Simulation summary

Task: estimate the PET-OMAD-S (machine-learned potential) result for the (101) surface of Ta2Sn (space group I4/mmm) (9.8 Å film).
Answer: surface energy 2.31 J/m²

Task: estimate the PBEsol+D3(BJ) result for a neutral La vacancy in LaHBr2 (space group P63/mmc) (32-atom cell).
Answer: net spin moment of the cell 1 μB and largest spin moment on one atom 0.503 μB

Q: What does optPBE-vdW give for a neutral vacant In site (site 2 of 2) in In2NAs (space group Pmc21) (relative to the pure elements, supercell of 32 atoms) (remark: doubtful: it includes the strain energy of another functional's geometry)?
A: The defect formation energy is 2.40 eV.

Task: estimate the r2SCAN+rVV10 result for a neutral vacant O site in La2Y2O (space group P4/mmm) (30 atoms/cell).
Answer: density of states within about 0.4 eV of the Fermi level 0.985 states/eV per atom

Task: estimate the PBEsol result for Cu8Si (space group I4/mmm).
Answer: volume 11.4 Å³ per atom

Q: What does SevenNet-l3i5+D3(BJ) (machine-learned potential) give for a substitutional In impurity at the Ti site (site 3 of 3) in PbTi3O7 (space group P21/m) (1 of 12 replaced)?
A: The substitution energy is 5.38 eV.

Task: estimate the r2SCAN+D3(BJ) result for a substitutional vanadium impurity at the Mo site in molybdenum oxide tetrachloride (MoOCl4) (space group I4) (1 of 4 replaced).
Answer: theoretical widest gap near the Fermi level 1.122 eV and theoretical gap between filled and empty levels 1.122 eV

Q: What does PBEsol give for a substitutional Ga impurity at the Sn site in full-Heusler MnPd2Sn (1 of 8 replaced)?
A: The density of states within about 0.4 eV of the Fermi level is 0.479 states/eV per atom, the spin polarisation near the Fermi level is -21.24 %, the net spin moment of the cell is 32.73 μB and the largest spin moment on one atom is 3.979 μB.

Task: estimate the r2SCAN result for the (0001) Au3Cu3Ga surface (space group P63/m) (6.7 Å thick).
Answer: density of states within about 0.2 eV of the Fermi level 0.388 states/eV per atom

Task: estimate the r2SCAN result for W4Os8Ga3Sn (space group I4/mmm).
Answer: density of states within about 0.4 eV of the Fermi level 0.676 states/eV per atom

Q: What does BEEF-vdW give for the (110) surface of CoCuInBi (space group Pmc21) (9.7 Å film) (remark: doubtful)?
A: The density of states within about 0.2 eV of the Fermi level is 0.761 states/eV per atom.

As measured, undoped SrHfO3 (cubic perovskite, Pm-3m) has a band gap of 6.1 eV.
Task: estimate the r2SCAN result for a substitutional Bi impurity at the Hf site in tetragonal strontium hafnium oxide (space group I4/mcm) (1 of 8 replaced) (remark: doubtful: the moment doesn't fit the electron count, so bands are partly filled on this k-mesh).
Answer: theoretical widest gap near the Fermi level 2.104 eV and theoretical gap between filled and empty levels 0.000 eV

Q: What does r2SCAN+SOC give for the (100) α-VIr surface (11.5 Å thick)?
A: The surface energy is 3.40 J/m².

Task: estimate the PBEsol result for a (100)-oriented film of Tl2HSBr (approximately 12 Å thick, indexed in the ordered unit cell, with Cs on the outermost Tl sites).
Answer: height between the outermost atoms 10.91 Å and distance from a replaced site to the nearest atom of the rest of the film 3.300 Å

Task: estimate the HSE06 result for the (010) BaAuSbSe3 surface (space group P21/m) (6.1 Å thick).
Answer: theoretical smallest direct gap 1.675 eV

Task: estimate the LDA result for the (010) surface of BiAs3Se6 (space group P21/m) (7.7 Å film).
Answer: theoretical smallest direct gap 0.701 eV

Q: What does MACE-MPA-0 (machine-learned potential) give for the (11-20) RhPt3 surface (space group R-3m) (8.2 Å thick)?
A: The surface energy is 2.14 J/m².

Q: What does HISS give for the (110) MgHfZrPd surface (space group P4mm) (6.9 Å thick)?
A: The work function is 3.75 eV.

Task: estimate the PBEsol+DMFT result for Sr2MgRhO6 (space group I4/m) (remark: not the ground state).
Answer: largest lasting moment of a d shell in the paramagnet 1.549 μB and largest instantaneous moment of a d shell 2.078 μB

Q: What does PBEsol give for the (10-11) face of potassium trifluorostannate(II) (KSnF3) (space group R-3) (5.3 Å thick)?
A: The ionization potential is 5.22 eV.

Q: What does HSE06 give for a substitutional Lu impurity at the Ca site in CaV2O5 (space group P21/m) (1 of 4 replaced) (remark: doubtful: it includes the strain energy of another functional's geometry)?
A: The substitution energy is -0.14 eV.

Task: estimate the PBEsol result for NbCoGe (space group P63mc) (remark: doubtful: the average over energy may be far from the value at the Fermi level itself, and can even change the other way).
Answer: density of states within about 0.2 eV of the Fermi level 0.275 states/eV per atom

Q: What does PET-OMat-S (machine-learned potential) give for Ga4PBiSb2 (space group P-42m)?
A: The bulk modulus is 46 GPa.

Q: What does HSE06 give for a neutral vacant Si site (14-fold site) in TiTaNi2Si2 (space group Amm2) (relative to the pure elements, supercell of 24 atoms) (remark: doubtful: it includes the strain energy of another functional's geometry)?
A: The defect formation energy is 2.06 eV.